First-principles data

Cu2TlAlSe4 in I-42m was studied in PET-OMat-S (machine-learned potential), where its lowest zone-center optical phonon frequency (negative if imaginary) equals 49.64 cm⁻¹.